A germanium-on-oxygen substitution (Ge$_\text{O}$) (2-fold site) in palmierite-type Ba$_3$Nb$_2$O$_8$ (1 out of 32) was studied in HSE, where its unit cell dimension a equals 6.117 angstrom, its c equals 21.61 angstrom, its average nearest-neighbor distance at the doped site equals 2.508 angstrom and its change in cell volume per atom equals 2.619 %. Ca4Ag2BiSbS8 (C2/m) was studied in TM, where its calculated bandgap energy equals 1.20 eV. Within r²SCAN, an aluminum-on-lead substitution (Al$_\text{Pb}$) in PbCdSn$_2$Se$_4$ (P-1) (1 out of 4) is found to have an energy of substitution of 0.41 eV. Within GGA-PBEsol, a neutral native iridium interstitial (Ir$_\text{i}$) in Ir$_2$HgO$_6$ (P-31m) (simulation box of 27 atoms) is found to have a DOS within ~0.4 eV of E$_F$ of 0.609 states/eV per atom and a largest local spin magnetic moment μ$_{spin}$ of 0.000 μB.